Simulation summary

Crystal	Symmetry	Case	Functional	Remark	Result
monoclinic HfO2	P21/c	Ta on Hf's site next to interstitial H, in its lowest form at each charge	hybrid DFT (HSE06)	the supercell may bias an open shell's anisotropy; not checked against measurements	biaxial strain coefficient of the formation energy ((001) plane, tensile strain positive) in charge state -1, Fermi energy at the valence-band maximum -96 meV/%; strain coefficient of the formation energy for uniaxial stress along [100], tension positive, charge state q = -1, EF = VBM -61 meV/%
HfZrO4	Pc	scandium on the hafnium site paired with tungsten on the hafnium site (Sc_Hf–W_Hf), alloy with ordered site occupancies, energetically preferred defect structure taken separately for each charge	DFT (r2SCAN)	not checked against measurements	relaxation volume of the defect with charge +1, electron chemical potential at the VBM -3.7 Å^3; relaxation volume at charge +1, Fermi level at the bottom of the conduction band -1.6 Å^3; biaxial strain coefficient of the formation energy ((001) plane, tensile strain positive) in charge state +1, Fermi energy at the valence-band maximum 56 meV/%; strain coefficient of the formation energy for uniaxial stress along [100], tension positive, charge state q = +1, EF = VBM -15 meV/%
GaSb	F-43m	(110)[001] shear loading, all other σij = 0	DFT (r2SCAN)	-	Ga-Sb bond length (most elongated bond of this type) under a shear strain of 17.5% 2.786 Å; Ga-Sb bond length (most elongated bond of this type) under a shear strain of 21% 2.821 Å; Ga-Sb bond length (most elongated bond of this type) under a shear strain of 24.5% 2.857 Å; Ga-Sb bond length (most elongated bond of this type) under a shear strain of 28% 2.895 Å; Ga-Sb bond length (most elongated bond of this type) under a shear strain of 29.5% 2.912 Å; Ga-Sb bond length (most elongated bond of this type) under a shear strain of 31.5% 2.930 Å
the reaction Al(CH3)2* + WBr5* → Al(CH3)2Br* + WBr4* on W(110)	-	-	optB88-vdW//rev-vdW-DF2	the same calculation in rev-vdW-DF2 missed its lab check; the saddle is mainly another motion than the bond's breaking; a reactant or product has no intact minimum; further bonds break past the saddle	activation energy relative to the separately adsorbed reactants 0.13 eV
ZrSiO4	I41/amd	phosphorus on the silicon site paired with an oxygen monovacancy (P_Si–V_O), charge 0, spin 1/2, about Cs symmetry, nucleus: Zr with 7 O at 2.15 to 2.29 Å, with the most spin	PBEsol on HSE06 geometries	hardly checked against measurements for such a metal; much of the isotropic part may be the PAW potential's error; the isotropic part is numerically unsure by about 3 MHz; the orbital term is left out, and may be large; the isotropic part lacks core polarization	isotropic component of the ⁹¹Zr hyperfine tensor 11.8 MHz
amorphous oxide with a metal composition of In:Ga:Zn = 1:4:1	-	Ga atom (bonded to 5 O; 2.86 Å from the defect) at an O vacancy holding two H (charge 0; as two H on metals; the missing O was bonded to 1 In, 1 Ga and 1 Zn; nearest metals Zn at 2.1 Å, Ga at 2.2 Å, In at 2.6 Å, Ga at 2.8 Å and Zn at 3.1 Å)	LAK on r2SCAN geometries	such values missed their lab check; a learned potential made the glass	⁷¹Ga C_Q -12.2 MHz
an antiparallel bilayer of CdI2-type ZnI2 sliding from AbC AcB to AbC BaC stacking	-	sites lettered from the bottom, anions in capitals	r2SCAN+rVV10	not checked against measurements	change in the electrostatic potential step (top vacuum minus bottom vacuum) -7.6 mV; switchable 2D polarization (half the absolute change in out-of-plane dipole moment per unit area) 0.033 pC/m; interlayer adhesion energy 12.69 meV/Å^2; C11 component of the monolayer's 2D stiffness tensor 36.1 N/m; C12 component of the monolayer's 2D stiffness tensor 16.0 N/m
InSb (F-43m) with Si replacing 3.12% of the Sb atoms (4.5×10²⁰ cm⁻³)	-	periodic dopant array, charge state q = 0, cell fixed to the undoped r2SCAN+rVV10 lattice, no SOC	HSE06 on r2SCAN geometries	not checked against measurements	rigid-band EV − EF of the undoped host at the same hole density 0.203 eV; N(EF) of the undoped host with rigid bands at the same hole concentration 3.5e+21 per eV per cm³
oxygen vacancy near the SiO2/Si(001) interface	-	1.3 Å into the amorphous SiO2 from interface 1, total charge 0, reaction: Si-Si + HF → Si-F + H-Si	HISS + transition-state theory with a kT/h prefactor	one path at one site in one model; not checked against measurements	decadic logarithm of the forward rate constant in 1/s, corrected for zero-point energy, at 125 °C -6.0; decadic logarithm of the forward rate constant in 1/s, corrected for zero-point energy, at 400 °C 2.0; log10 of the ZPE-corrected reverse rate constant in s⁻¹ at 125 °C -26.2; log10 of the ZPE-corrected reverse rate constant in s⁻¹ at 400 °C -10.0
fluorinated wurtzite ZnO(10-10) with 11.9 F per nm²	-	surface Zn atom (bonded to O and 2 F, and to Cl of the adsorbate; 0.1 Å below the adsorbate-free surface's top heavy atom) beside reacted TaCl5 (split into Cl4Ta (on F, O and Zn) and Cl (on Zn)), 0.75 nm⁻² coverage	r2SCAN on r2SCAN+rVV10 geometries	the surface is metastable, as it has a lower form; other products may be lower	net Bader charge of the zinc atom in the ground state 1.35 e; Q_Bader of Zn (final state, incl. core-hole charge) 1.92 e
Ti5Si3	P63/mcm	interstitial carbon (C_i) diffusion, top of the minimum-energy path for diffusion along [001], 3 Ti in the first coordination shell of C	DFT (r2SCAN)	-	QTAIM atomic charge q(C) -1.62 e; V_Bader(C) 15.4 Å^3
bixbyite In2O3(111) ALD starting surface with 3.4 bridging hydroxyls (OH) per nm²	-	reaction O-H* + O-InMe(dmp)* → (O)2In(dmp)* + CH4 (later ligand exchange; following O-H* + InMe2(dmp) → O-InMe(dmp)* + CH4; the grafted In is bonded to one O and one OH of the surface; dmp = 3-dimethylaminopropyl), surface cell area 1.78 nm²	r2SCAN+rVV10	may be largely strain	change in zero-point energy on reaction to the separated products -0.09 eV
TiO2(101) (anatase, clean surface)	-	etch step *OH + *OH → *O + H2O(g) (H2O forming from OH and a neighbouring OH; once the site has reacted with 2 HBr), 1.16 nm² supercell	RPBE//r2SCAN+rVV10	not checked against measurements; includes a rearrangement after desorption	desorption energy E_des of the volatile product 0.20 eV
amorphous In-Zn oxide (In:Zn = 2:1)	-	O atom (bonded to 3 In and 1 Zn; 2.89 Å from the defect) at an O vacancy holding one H (charge -1; as H on metal; the missing O was bonded to 3 In; nearest metals In at 1.7 Å, In at 2.3 Å, In at 2.5 Å, In at 3.0 Å and In at 3.0 Å)	HSE06 on r2SCAN geometries	such values missed their lab check; a learned potential made the glass; the structure isn't a minimum in HSE06; it may ionize in a larger cell; metals trap two of the electrons, and in HSE06 such forms are almost never as stable as charge +1	¹⁷O C_Q -3.40 MHz
bare Ta(110)	-	surface Ta atom (bonded to 10 Ta, and to F of the adsorbate; level with the adsorbate-free surface's top heavy atom; one of 5 alike) beside reacted ClF3 (split into Cl (on Ta) and 3 × F (on Ta)), coverage 0.81 per nm²	r2SCAN+rVV10	other products may be lower	minimum Ta–Ta bond length 2.76 Å; upper end of the Ta–Ta bond-length range 3.32 Å; surface–adsorbate Ta–F bond length 2.23 Å
a layer of atomic N on the Ru(10-11) surface	-	10.6 N atoms/nm²	RPBE on rescaled rev-vdW-DF2 geometries	the same calculation in rev-vdW-DF2 missed its lab check on pure metals; metastable, as a structure with two adatoms bonded lies lower	E_ads per N atom vs. gas-phase NH3 − (3/2) H2, negative when exothermic 0.76 eV